First-principles data

When the etch step (*Ge)(*GeF)2GeF + HF(g) → (*GeF)2GeF2 + *GeH (HF breaking the Ge-Ge back bond) on Ge(110), with one F on each top Ge atom (1.36 nm² cell) is calculated with HSE06-D3(BJ)//r2SCAN+rVV10 (remark: not checked against measurements), the initial-state adsorption energy Ead (negative for binding) is -0.28 eV and the relative energy of the product (separated reactants = 0) is 0.25 eV.
We ran RPBE//rev-vdW-DF2 on SiH3SiHSiH3 adsorbed on Si-terminated IrSi(011) (axes b < a < c) precovered with 7.6 Si per nm² (1.57 nm² cell) (remark: the same calculation in rev-vdW-DF2 missed its lab check on clean surfaces; an adsorbate has partly split; an adsorbed state may be short-lived) and found that its change in adsorbate binding energy from the clean surface (positive = weakened, negative = strengthened) is 1.02 eV.
When SiCl4 on the (111) surface of nickel is calculated with rev-vdW-DF2 (remark: this method missed its lab check on binding energies), the ΔG_ads (harmonic approximation, 200 °C, 10 Pa) is 0.73 eV, the ΔG_ads (harmonic approximation, 300 °C, 10 Pa) is 0.96 eV and the ΔG_ads (harmonic approximation, 400 °C, 10 Pa) is 1.18 eV.
When the band of the O-H stretch of weakly hydrogen-bonded OH bonded to Hf and Si (one mode per cell) at the reacting site after the step O-Hf(OMe)3* + H2S → O-Hf(OMe)2(SH)* + MeOH (earlier: Hf(OMe)4 monomer binds at O-H and loses OMe as MeOH) on α-cristobalite SiO2(101) with a single-silanol density of 4.9 nm⁻² (1.6 nm² cell) is calculated with r2SCAN+rVV10 (remark: the product may have lower forms), the mean bond length ⟨r⟩ of the stretching bonds is 0.973 Å, the longitudinal Cartesian force constant between the bonded atoms is 44.9 eV/Å² and the H···O hydrogen bond distance is 2.35 Å.
We ran HSE06 on the Sc–Al complex (Sc_Si–Al_Si) in 4H-SiC (4H polytype, charge -1, spin 1/2, on the hexagonal site of Si and the quasi-cubic site of Si, about Cs symmetry, nucleus: C with 4 Si at 1.87 to 1.91 Å, 2.81 Å from the atom with the most spin, mean of 2 alike) and found that its ¹³C hyperfine A-tensor eigenvalue closest to zero is 11.1 MHz, its principal ¹³C hyperfine coupling constant of intermediate magnitude is 11.2 MHz, its largest-magnitude principal value of the ¹³C hyperfine tensor is 30.2 MHz and its core-polarization correction to the ¹³C Fermi-contact hyperfine coupling is -6.60 MHz.
When S_i diffusion in A-type La2O3 (path: the lowest for long-range travel within one plane, charge +2) is calculated with HSE06 (remark: not checked against measurements), the activation energy for migration is 1.32 eV.
We ran r2SCAN-D4//ωB97X-D3(BJ) on the reactant complex of the gas-phase ligand exchange TaH3Cp2 + AlCl3 → TaH3CpCl + AlCpCl2 (singlet) (remark: not checked against measurements) and found that its enthalpy change from the free reactants at 298 K is -125.6 kJ/mol.
We ran HSE06-D3(BJ)//r2SCAN+rVV10 on the etch step (*N)2(*NH)Si(CH3) + H2O(g) → (*N)2(*NH)Si(OH) + CH4(g) (H2O replacing CH3) on β-Si3N4(0001) (NH2: 6.0 nm⁻², NH: 6.0 nm⁻²) (1.50 nm² cell) (remark: the saddle may be that of another motion) and found that its calculated transition-state bandgap of the thin slab with surface states is 3.04 eV.